(010)-oriented orthorhombic HfIn2 surface in Cmmm, 13.5 Å thick film / rMS-RPBEl / work function: 3.74 eV
ZnGeO3 ilmenite, Se_{Zn}, sublattice concentration 1/8 / HISS (remark: doubtful) / theoretical widest gap near the Fermi level: 3.357 eV
(11-20)-oriented trigonal BaCaAg2Zn2 surface in P-3m1, 9.3 Å thick film / r2SCAN+SOC / density of states within about 0.2 eV of the Fermi level: 0.582 states/eV per atom
monoclinic Cu5Si in Cm, neutral V_{Cu} (site 1 of 5), supercell of 36 atoms, under copper-rich conditions / HSE06 (remark: doubtful: it includes the strain energy of another functional's geometry) / formation energy: 0.62 eV
(100)-oriented tetragonal BaPt2Ga2 surface in P4/nmm, 4.4 Å thick film / PBEsol (remark: doubtful) / density of states within about 0.2 eV of the Fermi level: 0.394 states/eV per atom
LaAuGa2Al4 in P4/mmm / HSEsol / density of states within about 0.4 eV of the Fermi level: 0.201 states/eV per atom / shear modulus (Hill average): 43.85 GPa / Young's modulus (Hill average): 113.9 GPa / elastic constant C11: 125.8 GPa / elastic constant C12: 73.31 GPa / elastic constant C13: 74.82 GPa
Au3InSbBi in P21/m / HSE06 (remark: doubtful: it includes the strain energy of another functional's geometry) / formation energy: -0.03 eV per atom
(100)-oriented tetragonal In4GaNAs4 surface in I-4, 18.2 Å thick film / HSE06 / electron affinity: 4.20 eV
Hf3Zr9Mo3C13F2 in P1, far pair / r2SCAN+SOC / density of states within about 0.4 eV of the Fermi level: 0.250 states/eV per atom
monoclinic Cs7Fe4F15 in P21/c, Ga_{Fe} (site 1 of 2), sublattice concentration 1/8 / PBEsol / substitution energy: -0.70 eV
orthorhombic Sn3ZnO4 in Amm2, atomically thin sheet, 2 monolayers / r2SCAN (remark: doubtful) / ionization energy: 4.41 eV
FrZnAs in P-6m2, (11-20) surface, 8.5 Å film / HSE06 / surface energy: 0.25 J/m²